DFT results

With r²SCAN+rVV10, we obtain for a surface Ni atom (bonded to 5 Si, and to Al of the adsorbate; 0.1 Å below the adsorbate-free surface's top heavy atom) beside intact adsorbed AlMe2Cl on NiSi(010) (clean surface, Pnma indexing, b = shortest axis) (coverage = 0.89/nm2) (remark: the thin slab distorts; the surface is metastable, as it has a lower form; at best metastable, as a reacted form is lower) a shortest bond length Ni-Si of 2.27 Å, a longest bond length Ni-Si of 2.57 Å and a bond length Ni-Al (to the adsorbate) of 2.43 Å.